DFT results

Compound, Space group, System, Functional, Remark, Result
Bi3Ga5O12, Ia-3d, "F on O's site, in the growth that favours it most", r2SCAN with HSE06 band edges, further charges may be stable, formation energy in the +1 charge state with the Fermi level at the valence band maximum -1.35 eV; formation energy in the -1 charge state with the Fermi level at the valence band maximum 5.92 eV
Sr₃Te₂S, I4/mmm, "S-on-Te antisite (S(Te)), in the growth that favours it most", r2SCAN+rVV10 with HSE06 band edges, -, formation energy in the +2 charge state with the Fermi level at the valence band maximum 1.04 eV; formation energy in the 0 charge state with the Fermi level at the valence band maximum 0.14 eV
BiCuO₂, P2₁/m, "substitutional F on the O site (F(O)), site 2e at 0.12 0.25 0.7, in the growth that favours it most", r2SCAN+rVV10 with HSE06 band edges, -, formation energy in the +1 charge state with the Fermi level at the valence band maximum -0.23 eV; formation energy in the -1 charge state with the Fermi level at the valence band maximum 3.02 eV
TlTaS₃, Pnma, "substitutional Cl on the S site (Cl(S)), site 4c at 0.25 0.25 0.79, in the growth that favours it most", r2SCAN with HSE06 band edges, -, formation energy in the +1 charge state with the Fermi level at the valence band maximum -0.71 eV; formation energy in the 0 charge state with the Fermi level at the valence band maximum 0.38 eV
SrCaSn, Pnma, "substitutional N on the Sn site (N(Sn)), in the growth that favours it most", r2SCAN with HSE06 band edges, -, formation energy in the +1 charge state with the Fermi level at the valence band maximum 1.85 eV; formation energy in the 0 charge state with the Fermi level at the valence band maximum 2.25 eV; formation energy in the -1 charge state with the Fermi level at the valence band maximum 3.03 eV; formation energy in the -2 charge state with the Fermi level at the valence band maximum 3.85 eV; formation energy in the -3 charge state with the Fermi level at the valence band maximum 4.92 eV
Cu₂ZnSiSe₂S₂, C2, "substitutional F on the S site (F(S)), in the growth that favours it most", r2SCAN with HSE06 band edges, -, formation energy in the +1 charge state with the Fermi level at the valence band maximum 0.80 eV; formation energy in the -1 charge state with the Fermi level at the valence band maximum 3.70 eV
WMoS₄, Amm2, "Mo-site vacancy (V(Mo)), in the growth that favours it most", r2SCAN+rVV10 with HSE06 band edges, further charges may be stable, formation energy in the -4 charge state with the Fermi level at the valence band maximum 8.64 eV
BaHfSi₃O₉, P6̄c2, "Si-site vacancy (V(Si)), in the growth that favours it most", r2SCAN with HSE06 band edges, -, formation energy in the -4 charge state with the Fermi level at the valence band maximum 19.51 eV
ZnMo2O7, P21, "Li on Zn's site, in the growth that favours it most", r2SCAN with HSE06 band edges, -, formation energy in the +1 charge state with the Fermi level at the valence band maximum 0.84 eV; formation energy in the 0 charge state with the Fermi level at the valence band maximum 1.96 eV; formation energy in the -1 charge state with the Fermi level at the valence band maximum 3.22 eV
Zn3BeSe4, P-43m, "Zn on Se's site, in the growth that favours it most", r2SCAN with HSE06 band edges, -, formation energy in the +2 charge state with the Fermi level at the valence band maximum 0.18 eV; formation energy in the +1 charge state with the Fermi level at the valence band maximum 1.46 eV; formation energy in the 0 charge state with the Fermi level at the valence band maximum 2.94 eV; formation energy in the -1 charge state with the Fermi level at the valence band maximum 5.16 eV; formation energy in the -2 charge state with the Fermi level at the valence band maximum 7.96 eV; formation energy in the -3 charge state with the Fermi level at the valence band maximum 11.93 eV
KSnO(PO4), Pna21, "O vacancy, site 4a at 0.24 0.54 0.68, in the growth that favours it most", r2SCAN with HSE06 band edges, -, formation energy in the +2 charge state with the Fermi level at the valence band maximum -3.67 eV; formation energy in the +1 charge state with the Fermi level at the valence band maximum -1.19 eV; formation energy in the 0 charge state with the Fermi level at the valence band maximum 0.93 eV; formation energy in the -1 charge state with the Fermi level at the valence band maximum 5.52 eV; formation energy in the -2 charge state with the Fermi level at the valence band maximum 10.28 eV
RbNaS, P4/nmm, "Rb vacancy, in the growth that favours it most", r2SCAN+rVV10 with HSE06 band edges, further charges may be stable, formation energy in the 0 charge state with the Fermi level at the valence band maximum 1.17 eV; formation energy in the -1 charge state with the Fermi level at the valence band maximum 1.94 eV